Relaxed structures from a DFT study of these cases:
- bis(cyclopentadienyl)dihydridomolybdenum adsorbed on a full inhibitor layer of acetic acid (bound by AcOH + NH2* → C2H3O2* + NH3; 4.3 per nm²) on amorphous Si3N4 with 4.3 NH2 and 4.3 NH per nm²
- the reaction [C2H3O2]* + MoCp2H2 → H* + [C2H3O2]MoH(C5H5)2 (MoCp2H2 = bis(cyclopentadienyl)dihydridomolybdenum) at a full inhibitor layer of acetic acid (bound by AcOH + NH2* → C2H3O2* + NH3; 4.3 per nm²) on amorphous Si3N4 with 4.3 NH2 and 4.3 NH per nm²
- the reaction N-H* + MoCp2H2 → N-MoH(C5H5)2* + H2 (MoCp2H2 = bis(cyclopentadienyl)dihydridomolybdenum) at a full inhibitor layer of acetic acid (bound by AcOH + NH2* → C2H3O2* + NH3; 4.3 per nm²) on amorphous Si3N4 with 4.3 NH2 and 4.3 NH per nm²
- the reaction N-H* + MoCp2H2 → N-MoH2(C5H5)* + CpH (MoCp2H2 = bis(cyclopentadienyl)dihydridomolybdenum) at a full inhibitor layer of acetic acid (bound by AcOH + NH2* → C2H3O2* + NH3; 4.3 per nm²) on amorphous Si3N4 with 4.3 NH2 and 4.3 NH per nm²
- bis(cyclopentadienyl)dihydridomolybdenum adsorbed on a full inhibitor layer of acetic acid (bound by AcOH + NH2* → C2H3O2* + NH3; 4.3 per nm²), less one molecule per cell, on amorphous Si3N4 with 4.3 NH2 and 4.3 NH per nm²
- the reaction [C2H3O2]* + MoCp2H2 → H* + [C2H3O2]MoH(C5H5)2 (MoCp2H2 = bis(cyclopentadienyl)dihydridomolybdenum) at a full inhibitor layer of acetic acid (bound by AcOH + NH2* → C2H3O2* + NH3; 4.3 per nm²), less one molecule per cell, on amorphous Si3N4 with 4.3 NH2 and 4.3 NH per nm²
- the reaction N-H* + MoCp2H2 → N-MoH(C5H5)2* + H2 (MoCp2H2 = bis(cyclopentadienyl)dihydridomolybdenum) at a full inhibitor layer of acetic acid (bound by AcOH + NH2* → C2H3O2* + NH3; 4.3 per nm²), less one molecule per cell, on amorphous Si3N4 with 4.3 NH2 and 4.3 NH per nm²
- the reaction N-H* + MoCp2H2 → N-MoH2(C5H5)* + CpH (MoCp2H2 = bis(cyclopentadienyl)dihydridomolybdenum) at a full inhibitor layer of acetic acid (bound by AcOH + NH2* → C2H3O2* + NH3; 4.3 per nm²), less one molecule per cell, on amorphous Si3N4 with 4.3 NH2 and 4.3 NH per nm²

They can include metastable forms and reference structures, such as a clean host or a free molecule. Learned potentials proposed many of the starting structures, and made any amorphous part.

A slab (C8H32N42O8Si31), relaxed in r2SCAN+rVV10 with the first 39 atoms held:
121
Lattice="10.7284 0 0 0.5929 10.8538 0 0 0 25" pbc="T T F"
H 2.188 4.547 6
H 5.754 2.33 6.18
H 10.494 4.261 6.169
H 3.997 7.335 6.398
H 6.981 8.052 6.418
H 3.483 2.948 6.589
H 6.258 10.457 6.727
H 5.228 4.859 6.786
Si 1.007 4.577 6.898
H 1.956 8.568 7.009
H 10.335 1.802 7.179
N 3.734 6.919 7.282
Si 5.192 1.868 7.478
N 3.711 2.662 7.536
N 8.811 6.255 7.483
H 2.967 10.382 7.474
N 5.474 0.144 7.553
H 8.732 0.884 7.606
H 11.187 8.916 7.608
N 0.959 6.191 7.706
Si 7.428 7.49 7.714
N 8.138 0.096 7.828
Si 4.791 5.75 7.882
Si 2.231 7.385 7.867
N 10.335 8.554 8.019
N 1.193 3.546 8.275
Si 10.277 6.88 8.401
N 3.258 10.443 8.433
Si 10.619 2.415 8.501
N 6.178 6.616 8.522
Si 6.697 0.455 8.707
N 6.376 2.136 8.839
Si 2.889 3.427 8.774
Si 9.291 9.658 8.783
Si 8.696 4.95 8.914
N 7.897 8.588 8.904
N 9.094 3.269 8.985
N 3.942 4.813 9.137
N 2.371 7.853 9.543
Si 2.257 0.796 9.614
N 0.537 1.141 9.565
Si 3.479 9.261 9.636
Si 7.492 3.033 9.837
N 9.803 5.958 9.784
N 7.27 4.741 9.883
N 3.077 2.266 9.995
N 4.977 8.645 10.028
Si 6.637 8.919 10.034
Si 6.421 6.199 10.214
N 7.106 10.53 10.342
N 9.645 10.519 10.315
Si 3.932 5.092 10.828
N 3.405 10.561 10.809
Si 10.52 0.271 10.904
Si 1.963 7.074 11.108
N 7.038 7.589 11.082
N 5.008 6.291 11.233
N 2.305 5.344 11.279
Si 10.035 5.751 11.449
N 7.756 2.468 11.468
Si 8.43 10.316 11.51
Si 3.663 2.456 11.61
N 4.657 3.798 11.642
Si 4.704 7.941 11.638
N 0.954 9.688 11.625
N 11.105 7.063 11.743
N 10.53 4.11 11.811
N 3.033 7.997 12.148
N 4.742 1.257 12.168
N 10.477 1.372 12.272
Si 9.414 2.787 12.311
Si 1.446 4.236 12.324
Si 4.369 10.706 12.251
Si 10.634 8.569 12.443
N 8.951 8.845 12.371
Si 6.44 1.712 12.483
N 8.709 5.998 12.492
Si 7.932 7.482 12.503
N 2.227 2.703 12.571
H 4.881 4.114 12.583
N 5.27 9.285 12.608
N 7.392 0.372 12.887
Si 2.132 9.363 12.85
Si 1.271 1.393 13.197
H 8.622 5.315 13.244
N 2.932 10.842 13.312
H 5.551 9.156 13.57
H 7.838 10.681 13.725
O 6.232 2.699 13.848
N 8.998 3.317 13.888
O 1.315 4.958 13.856
O 6.927 7.499 13.853
N 0.86 8.801 13.884
O 3.514 5.161 14.242
H 8.306 2.81 14.414
H 9.801 3.509 14.476
C 2.361 5.344 14.588
H 0.931 8.116 14.62
O 0.779 1.812 14.717
C 5.697 2.172 14.973
O 5.451 0.991 15.089
C 7.343 7.202 15.108
O 8.504 7.051 15.392
H 4.757 3.942 15.65
H 5.422 6.445 15.634
H 3.04 0.582 15.847
C 1.426 1.955 15.904
C 1.982 6.012 15.873
H 0.923 6.258 15.909
C 5.47 3.205 16.027
H 2.604 6.897 16.014
C 6.184 7.107 16.052
H 6.403 3.736 16.226
H 5.729 8.096 16.154
H 2.09 10.702 16.243
C 2.116 0.729 16.412
O 1.376 3.006 16.488
H 2.193 5.314 16.685
H 5.096 2.739 16.933
H 6.516 6.761 17.026
H 2.349 0.857 17.465

A slab (C18H44MoN42O8Si31), relaxed in r2SCAN+rVV10 with the first 39 atoms held:
144
Lattice="10.7284 0 0 0.5929 10.8538 0 0 0 27.5" pbc="T T F"
H 2.188 4.547 6
H 5.754 2.33 6.18
H 10.494 4.261 6.169
H 3.997 7.335 6.398
H 6.981 8.052 6.417
H 3.483 2.948 6.589
H 6.258 10.457 6.727
H 5.228 4.859 6.786
Si 1.007 4.577 6.898
H 1.956 8.568 7.009
H 10.335 1.802 7.178
N 3.734 6.919 7.282
Si 5.192 1.868 7.478
N 3.711 2.662 7.536
N 8.811 6.255 7.483
H 2.967 10.382 7.474
N 5.474 0.144 7.553
H 8.732 0.884 7.605
H 11.187 8.916 7.608
N 0.959 6.191 7.706
Si 7.428 7.49 7.714
N 8.138 0.096 7.828
Si 4.791 5.75 7.882
Si 2.231 7.385 7.867
N 10.335 8.554 8.019
N 1.193 3.546 8.275
Si 10.277 6.88 8.401
N 3.258 10.443 8.433
Si 10.619 2.415 8.501
N 6.178 6.616 8.522
Si 6.697 0.455 8.707
N 6.376 2.136 8.839
Si 2.889 3.427 8.774
Si 9.291 9.658 8.783
Si 8.696 4.95 8.914
N 7.897 8.588 8.904
N 9.094 3.269 8.985
N 3.942 4.813 9.137
N 2.371 7.853 9.543
Si 2.252 0.795 9.614
N 0.541 1.175 9.601
Si 3.474 9.257 9.627
N 9.811 5.944 9.798
Si 7.498 3.026 9.868
N 7.276 4.739 9.895
N 3.073 2.263 9.987
N 4.972 8.638 10.017
Si 6.629 8.912 10.025
Si 6.418 6.191 10.214
N 7.098 10.522 10.316
N 9.644 10.607 10.306
Si 3.925 5.087 10.823
N 3.405 10.549 10.793
Si 10.518 0.326 10.945
Si 1.954 7.062 11.094
N 7.022 7.586 11.085
N 2.287 5.332 11.248
N 5.003 6.285 11.226
N 7.739 2.473 11.52
Si 10.033 5.743 11.478
Si 8.421 10.353 11.468
Si 3.667 2.455 11.588
N 4.666 3.791 11.615
Si 4.693 7.93 11.62
N 0.961 9.705 11.573
N 11.104 7.067 11.749
N 10.518 4.127 11.959
N 4.738 1.237 12.099
N 3.023 7.988 12.132
Si 4.383 10.691 12.214
N 8.97 8.873 12.266
N 10.51 1.374 12.399
Si 1.465 4.254 12.357
Si 10.637 8.599 12.396
Si 6.411 1.703 12.482
Si 9.398 2.77 12.541
N 8.703 6.04 12.522
Si 7.947 7.538 12.483
N 2.25 2.718 12.583
H 4.892 4.111 12.554
N 5.268 9.266 12.592
Si 2.138 9.371 12.796
N 7.323 0.33 12.874
Si 1.352 1.388 13.249
H 8.557 5.359 13.259
N 2.968 10.817 13.276
H 5.459 9.124 13.575
H 7.612 10.529 13.58
N 0.849 8.859 13.84
O 6.028 2.639 13.854
O 1.524 5.063 13.865
O 3.742 5.42 13.908
O 7.077 7.749 13.916
H 7.846 3.357 13.997
N 8.815 3.082 14.095
H 6.247 5.487 14.339
C 2.638 5.59 14.38
H 0.875 8.193 14.596
H 6.757 5.062 14.676
O 1.178 1.749 14.864
C 5.289 2.115 14.85
H 9.876 5.513 14.889
O 5.118 0.915 14.973
H 7.394 0.744 15.069
C 7.714 8.039 15.071
O 8.912 7.962 15.192
H 9.987 0.233 15.274
H 3.658 3.312 15.35
H 2.98 7.331 15.532
C 2.431 6.394 15.631
C 4.661 3.128 15.744
H 5.203 4.066 15.746
H 1.834 10.092 15.692
H 3.558 10.464 15.755
C 9.82 5.096 15.88
H 1.383 6.571 15.859
H 6.371 9.47 15.887
C 7.968 0.868 15.959
C 1.763 1.315 16.005
H 1.014 3.976 16.033
C 9.375 0.644 16.057
H 7.373 3.448 16.13
C 6.763 8.479 16.141
H 5.916 7.792 16.194
C 2.586 10.699 16.19
Mo 8.942 2.909 16.297
C 10.801 4.263 16.459
H 2.873 5.841 16.464
H 7.832 5.786 16.589
H 4.536 2.717 16.742
C 8.731 5.22 16.76
O 2.048 2.112 16.867
H 7.278 8.54 17.096
C 7.475 1.309 17.211
H 2.619 10.495 17.259
C 9.741 0.992 17.379
H 6.451 1.548 17.444
C 10.312 3.876 17.749
H 10.733 0.976 17.8
C 9.015 4.455 17.931
C 8.575 1.398 18.086
H 10.858 3.284 18.465
H 8.391 4.396 18.808
H 8.548 1.752 19.105

A slab (C18H42MoN42O8Si31), relaxed in r2SCAN+rVV10 with the first 39 atoms held:
142
Lattice="10.7284 0 0 0.5929 10.8538 0 0 0 27.5" pbc="T T F"
H 2.188 4.547 6
H 5.754 2.33 6.18
H 10.494 4.261 6.169
H 3.997 7.335 6.398
H 6.981 8.052 6.417
H 3.483 2.948 6.589
H 6.258 10.457 6.727
H 5.228 4.859 6.786
Si 1.007 4.577 6.898
H 1.956 8.568 7.009
H 10.335 1.802 7.178
N 3.734 6.919 7.282
Si 5.192 1.868 7.478
N 3.711 2.662 7.536
N 8.811 6.255 7.483
H 2.967 10.382 7.474
N 5.474 0.144 7.553
H 8.732 0.884 7.605
H 11.187 8.916 7.608
N 0.959 6.191 7.706
Si 7.428 7.49 7.714
N 8.138 0.096 7.828
Si 4.791 5.75 7.882
Si 2.231 7.385 7.867
N 10.335 8.554 8.019
N 1.193 3.546 8.275
Si 10.277 6.88 8.401
N 3.258 10.443 8.433
Si 10.619 2.415 8.501
N 6.178 6.616 8.522
Si 6.697 0.455 8.707
N 6.376 2.136 8.839
Si 2.889 3.427 8.774
Si 9.291 9.658 8.783
Si 8.696 4.95 8.914
N 7.897 8.588 8.904
N 9.094 3.269 8.985
N 3.942 4.813 9.137
N 2.371 7.853 9.543
Si 2.252 0.794 9.613
N 0.538 1.167 9.595
Si 3.477 9.258 9.628
N 9.812 5.945 9.797
Si 7.5 3.026 9.862
N 7.275 4.739 9.892
N 3.074 2.261 9.986
N 4.974 8.641 10.024
Si 6.633 8.91 10.029
Si 6.417 6.19 10.213
N 7.097 10.523 10.323
N 9.641 10.587 10.313
Si 3.921 5.092 10.821
N 3.408 10.551 10.795
Si 10.517 0.314 10.939
Si 1.95 7.068 11.097
N 7.032 7.58 11.083
N 2.284 5.338 11.249
N 5.001 6.288 11.224
N 7.749 2.47 11.506
Si 10.036 5.739 11.474
Si 8.416 10.35 11.482
Si 3.671 2.456 11.587
N 4.665 3.795 11.603
Si 4.689 7.931 11.625
N 0.957 9.698 11.58
N 11.099 7.068 11.755
N 10.523 4.122 11.945
N 4.744 1.242 12.114
N 3.02 7.992 12.136
Si 4.387 10.694 12.217
N 8.956 8.87 12.299
N 10.514 1.369 12.381
Si 1.466 4.253 12.355
Si 10.629 8.597 12.41
Si 6.42 1.719 12.482
Si 9.407 2.762 12.52
H 4.907 4.114 12.537
N 8.704 6.024 12.518
Si 7.94 7.52 12.491
N 2.254 2.719 12.577
N 5.272 9.264 12.6
Si 2.135 9.374 12.804
N 7.334 0.348 12.883
Si 1.349 1.391 13.235
H 8.574 5.348 13.262
N 2.969 10.821 13.278
H 5.432 9.113 13.588
H 7.695 10.57 13.634
O 6.064 2.739 13.8
O 1.513 5.046 13.872
O 3.724 5.45 13.883
O 7.051 7.644 13.926
N 0.848 8.865 13.851
H 7.876 3.363 13.977
N 8.836 3.057 14.077
C 2.625 5.591 14.375
H 0.873 8.216 14.621
O 1.131 1.757 14.842
C 5.334 2.318 14.851
H 9.929 5.464 14.853
O 5.073 1.144 15.034
H 9.858 0.194 15.135
C 7.659 8.03 15.072
H 7.229 0.72 15.221
O 8.858 8.027 15.207
H 5.326 4.366 15.51
H 2.971 7.317 15.55
H 3.775 3.5 15.598
C 2.419 6.38 15.636
C 4.853 3.417 15.74
H 3.648 10.582 15.73
C 9.762 5.09 15.849
H 1.926 10.186 15.798
C 1.84 1.429 15.945
H 1.372 6.558 15.864
H 6.323 9.481 15.857
C 9.321 0.581 15.986
C 7.92 0.852 16.025
H 7.335 3.332 15.992
H 5.81 7.813 16.131
C 6.676 8.475 16.112
C 2.701 10.829 16.21
Mo 8.898 2.886 16.272
H 0.961 4.065 16.286
H 7.653 5.675 16.25
H 2.858 5.815 16.464
C 10.694 4.339 16.584
C 8.553 5.174 16.569
O 2.188 2.292 16.716
H 5.008 3.131 16.778
H 7.16 8.52 17.085
C 9.834 0.91 17.251
C 7.573 1.317 17.327
H 2.807 10.692 17.285
H 0.134 0.879 17.57
H 6.582 1.561 17.673
C 10.061 3.974 17.819
C 8.721 4.483 17.812
C 8.765 1.36 18.075
H 10.541 3.442 18.624
H 7.998 4.432 18.61
H 8.862 1.706 19.093

A slab (C18H44MoN42O8Si31), relaxed in r2SCAN+rVV10 with the first 39 atoms held:
144
Lattice="10.7284 0 0 0.5929 10.8538 0 0 0 27.5" pbc="T T F"
H 2.188 4.547 6
H 5.754 2.33 6.18
H 10.494 4.261 6.169
H 3.997 7.335 6.398
H 6.981 8.052 6.417
H 3.483 2.948 6.589
H 6.258 10.457 6.727
H 5.228 4.859 6.786
Si 1.007 4.577 6.898
H 1.956 8.568 7.009
H 10.335 1.802 7.178
N 3.734 6.919 7.282
Si 5.192 1.868 7.478
N 3.711 2.662 7.536
N 8.811 6.255 7.483
H 2.967 10.382 7.474
N 5.474 0.144 7.553
H 8.732 0.884 7.605
H 11.187 8.916 7.608
N 0.959 6.191 7.706
Si 7.428 7.49 7.714
N 8.138 0.096 7.828
Si 4.791 5.75 7.882
Si 2.231 7.385 7.867
N 10.335 8.554 8.019
N 1.193 3.546 8.275
Si 10.277 6.88 8.401
N 3.258 10.443 8.433
Si 10.619 2.415 8.501
N 6.178 6.616 8.522
Si 6.697 0.455 8.707
N 6.376 2.136 8.839
Si 2.889 3.427 8.774
Si 9.291 9.658 8.783
Si 8.696 4.95 8.914
N 7.897 8.588 8.904
N 9.094 3.269 8.985
N 3.942 4.813 9.137
N 2.371 7.853 9.543
Si 2.263 0.796 9.613
N 0.543 1.145 9.559
Si 3.477 9.259 9.639
Si 7.493 3.037 9.838
N 9.785 5.972 9.793
N 7.271 4.746 9.884
N 3.078 2.268 9.998
N 4.976 8.629 9.998
Si 6.624 8.925 10.01
Si 6.42 6.203 10.215
N 7.099 10.529 10.343
N 9.643 10.542 10.301
Si 3.939 5.078 10.833
N 3.413 10.562 10.806
Si 10.527 0.273 10.89
Si 1.995 7.068 11.113
N 6.994 7.62 11.102
N 5.016 6.274 11.245
N 2.328 5.335 11.33
N 7.754 2.493 11.473
Si 10.031 5.748 11.457
Si 8.428 10.31 11.491
Si 3.655 2.438 11.62
N 4.662 3.774 11.633
Si 4.759 7.945 11.637
N 0.966 9.687 11.593
N 0.403 7.042 11.736
N 10.51 4.106 11.805
N 3.07 8.024 12.115
N 4.741 1.233 12.163
N 10.485 1.356 12.27
Si 9.408 2.761 12.325
N 8.991 8.85 12.315
Si 4.355 10.691 12.268
Si 1.42 4.234 12.356
Si 10.661 8.557 12.397
Si 6.429 1.726 12.475
H 5.005 4.056 12.545
N 8.715 6.033 12.52
Si 7.92 7.52 12.526
N 2.217 2.702 12.573
N 5.22 9.263 12.695
Si 2.138 9.352 12.827
N 7.237 0.271 12.872
H 6.157 9.476 13.016
Si 1.282 1.383 13.2
N 2.916 10.833 13.306
H 8.644 5.484 13.373
H 7.829 0.279 13.694
H 7.1 7.648 13.748
O 6.25 2.685 13.826
N 8.962 2.928 13.95
O 1.253 4.852 13.894
N 0.869 8.768 13.863
H 8.253 3.591 14.231
H 5.432 5.369 14.328
H 1.086 7.953 14.429
H 9.707 2.903 14.634
O 0.79 1.807 14.721
H 8.815 9.279 14.7
C 2.008 5.334 14.903
O 2.401 6.476 14.909
C 5.674 2.312 15.007
O 4.495 2.076 15.097
O 7.816 5.341 15.231
C 5.461 5.723 15.358
H 4.854 6.619 15.464
H 10.293 6.137 15.56
H 2.79 3.508 15.654
C 8.557 9.495 15.724
C 6.892 5.954 15.781
H 6.377 9.105 15.806
H 2.103 10.25 15.791
H 7.449 1.575 15.926
C 0.755 1.375 15.997
C 2.214 4.364 16.016
H 5.02 4.955 16
H 2.737 0.604 16.095
C 6.645 2.284 16.14
H 7.126 3.261 16.219
H 1.245 3.988 16.348
C 7.271 9.452 16.303
C 1.725 0.299 16.367
C 10.237 6.395 16.605
H 10.514 10.094 16.617
O 10.707 1.89 16.765
H 2.731 4.851 16.839
O 7.015 6.784 16.758
H 0.862 8.158 16.831
C 9.467 9.897 16.758
H 6.137 2.019 17.063
C 10.893 7.473 17.283
H 1.65 0.104 17.434
H 8.859 4.846 17.382
Mo 8.704 7.89 17.405
C 9.505 5.683 17.589
C 7.363 9.776 17.674
C 8.735 10.065 17.973
H 6.544 9.804 18.373
C 10.521 7.435 18.667
C 9.668 6.307 18.842
H 7.839 7.752 18.83
H 9.118 10.429 18.912
H 10.867 8.094 19.447
H 9.216 5.994 19.768

A slab (C6H30N42O6Si31), relaxed in r2SCAN+rVV10 with the first 39 atoms held:
115
Lattice="10.7284 0 0 0.5929 10.8538 0 0 0 27.5" pbc="T T F"
H 2.188 4.547 6
H 5.754 2.33 6.18
H 10.494 4.261 6.169
H 3.997 7.335 6.398
H 6.981 8.052 6.417
H 3.483 2.948 6.589
H 6.258 10.457 6.727
H 5.228 4.859 6.786
Si 1.007 4.577 6.898
H 1.956 8.568 7.009
H 10.335 1.802 7.178
N 3.734 6.919 7.282
Si 5.192 1.868 7.478
N 3.711 2.662 7.536
N 8.811 6.255 7.483
H 2.967 10.382 7.474
N 5.474 0.144 7.553
H 8.732 0.884 7.605
H 11.187 8.916 7.608
N 0.959 6.191 7.706
Si 7.428 7.49 7.714
N 8.138 0.096 7.828
Si 4.791 5.75 7.882
Si 2.231 7.385 7.867
N 10.335 8.554 8.019
N 1.193 3.546 8.275
Si 10.277 6.88 8.401
N 3.258 10.443 8.433
Si 10.619 2.415 8.501
N 6.178 6.616 8.522
Si 6.697 0.455 8.707
N 6.376 2.136 8.839
Si 2.889 3.427 8.774
Si 9.291 9.658 8.783
Si 8.696 4.95 8.914
N 7.897 8.588 8.904
N 9.094 3.269 8.985
N 3.942 4.813 9.137
N 2.371 7.853 9.543
Si 2.257 0.795 9.615
N 0.538 1.146 9.572
Si 3.474 9.261 9.64
Si 7.49 3.034 9.84
N 9.79 5.971 9.784
N 7.273 4.746 9.892
N 3.085 2.262 9.992
N 4.974 8.633 9.997
Si 6.623 8.927 10.013
Si 6.42 6.206 10.218
N 7.103 10.532 10.348
N 9.65 10.52 10.304
Si 3.943 5.078 10.827
N 3.404 10.562 10.811
Si 10.522 0.268 10.909
Si 1.994 7.081 11.113
N 6.978 7.628 11.117
N 5.013 6.276 11.245
N 2.334 5.346 11.318
Si 10.039 5.758 11.446
N 7.748 2.461 11.466
Si 8.438 10.28 11.49
Si 3.657 2.439 11.613
N 4.669 3.77 11.618
Si 4.763 7.951 11.638
N 0.961 9.688 11.63
N 0.404 7.048 11.731
N 10.527 4.106 11.764
N 3.067 8.022 12.138
N 4.726 1.235 12.199
N 10.451 1.37 12.283
Si 9.405 2.804 12.291
Si 1.43 4.237 12.327
N 8.983 8.825 12.324
Si 4.33 10.69 12.279
Si 10.655 8.549 12.429
Si 6.429 1.688 12.48
H 5.042 4.054 12.517
N 8.725 6.025 12.507
Si 7.914 7.499 12.543
N 2.211 2.702 12.55
N 5.209 9.271 12.696
N 7.264 0.252 12.87
Si 2.125 9.355 12.877
H 6.139 9.475 13.04
Si 1.258 1.406 13.207
H 8.583 5.289 13.201
N 2.9 10.85 13.326
H 7.78 0.127 13.729
O 6.288 2.684 13.807
N 8.979 3.364 13.842
H 3.839 5.904 13.768
H 7.09 7.589 13.769
O 1.228 4.897 13.854
N 0.857 8.763 13.883
H 8.131 3.141 14.33
H 3.709 4.259 14.435
H 9.738 3.588 14.468
C 3.493 5.311 14.619
H 0.951 8.068 14.614
O 0.707 1.835 14.724
C 2.019 5.516 14.765
H 4.529 0.911 14.955
C 5.921 2.51 15.124
H 6.183 0.39 15.293
C 5.434 1.152 15.514
H 4.007 5.641 15.517
O 2.697 2.351 15.636
O 1.503 6.176 15.631
C 1.496 2.294 15.725
O 6.038 3.445 15.863
H 5.203 1.153 16.574
H 10.926 3.682 16.654
C 0.696 2.742 16.905
H 10.653 2.012 17.144
H 1.351 2.913 17.754

A slab (C8H32N42O8Si31), relaxed in r2SCAN+rVV10 with the first 39 atoms held:
121
Lattice="10.7284 0 0 0.5929 10.8538 0 0 0 25" pbc="T T F"
H 2.188 4.547 6
H 5.754 2.33 6.18
H 10.494 4.261 6.169
H 3.997 7.335 6.398
H 6.981 8.052 6.418
H 3.483 2.948 6.589
H 6.258 10.457 6.727
H 5.228 4.859 6.786
Si 1.007 4.577 6.898
H 1.956 8.568 7.009
H 10.335 1.802 7.179
N 3.734 6.919 7.282
Si 5.192 1.868 7.478
N 3.711 2.662 7.536
N 8.811 6.255 7.483
H 2.967 10.382 7.474
N 5.474 0.144 7.553
H 8.732 0.884 7.606
H 11.187 8.916 7.608
N 0.959 6.191 7.706
Si 7.428 7.49 7.714
N 8.138 0.096 7.828
Si 4.791 5.75 7.882
Si 2.231 7.385 7.867
N 10.335 8.554 8.019
N 1.193 3.546 8.275
Si 10.277 6.88 8.401
N 3.258 10.443 8.433
Si 10.619 2.415 8.501
N 6.178 6.616 8.522
Si 6.697 0.455 8.707
N 6.376 2.136 8.839
Si 2.889 3.427 8.774
Si 9.291 9.658 8.783
Si 8.696 4.95 8.914
N 7.897 8.588 8.904
N 9.094 3.269 8.985
N 3.942 4.813 9.137
N 2.371 7.853 9.543
Si 2.265 0.798 9.619
N 0.546 1.15 9.569
Si 3.476 9.263 9.639
Si 7.487 3.033 9.842
N 9.793 5.964 9.783
N 7.274 4.746 9.895
N 3.088 2.27 9.999
N 4.979 8.643 9.998
Si 6.629 8.929 10.022
Si 6.414 6.202 10.215
N 7.113 10.533 10.342
N 9.657 10.529 10.3
Si 3.937 5.082 10.826
N 3.409 10.563 10.816
Si 10.528 0.276 10.903
Si 1.989 7.073 11.105
N 6.985 7.616 11.124
N 4.996 6.292 11.213
N 2.324 5.34 11.305
Si 10.049 5.751 11.444
N 7.739 2.457 11.47
Si 8.45 10.3 11.489
Si 3.668 2.454 11.621
N 4.67 3.793 11.642
Si 4.738 7.951 11.627
N 0.961 9.697 11.625
N 0.398 7.056 11.71
N 10.533 4.103 11.778
N 3.056 8.015 12.129
N 4.731 1.246 12.189
N 10.464 1.373 12.277
Si 9.407 2.796 12.303
Si 1.434 4.24 12.337
N 8.984 8.828 12.316
Si 4.337 10.706 12.286
Si 10.661 8.552 12.417
Si 6.434 1.673 12.487
H 5.054 4.105 12.53
N 8.745 6.022 12.514
Si 7.956 7.491 12.506
N 2.223 2.71 12.566
N 5.2 9.276 12.669
N 7.357 0.305 12.869
Si 2.129 9.353 12.858
Si 1.26 1.412 13.204
H 8.565 5.273 13.188
H 6.035 9.382 13.223
N 2.894 10.851 13.329
N 8.962 3.351 13.849
O 1.271 4.993 13.821
H 7.979 10.7 13.766
O 6.275 2.621 13.88
N 0.87 8.738 13.872
O 7.149 7.73 13.965
O 6.059 5.775 14.101
H 8.098 3.064 14.272
H 9.69 3.446 14.547
C 6.269 6.884 14.54
H 1.019 7.961 14.515
H 4.009 4.617 14.599
O 0.824 1.97 14.696
C 2.04 5.339 14.867
O 5.496 0.918 15.136
C 5.901 2.053 15.058
H 2.858 3.361 15.084
C 3.146 4.399 15.236
O 1.815 6.362 15.471
H 5.199 8.458 15.482
C 5.613 7.482 15.741
H 0.966 10.283 15.652
C 0.276 1.537 15.864
H 5.939 4.004 15.937
H 4.828 6.829 16.111
C 6.134 2.971 16.215
C 0.744 0.203 16.333
H 1.834 0.151 16.292
H 3.434 4.582 16.268
O 10.23 2.253 16.444
H 7.192 2.892 16.489
H 6.365 7.647 16.515
H 5.537 2.657 17.067
H 0.381 0.019 17.34
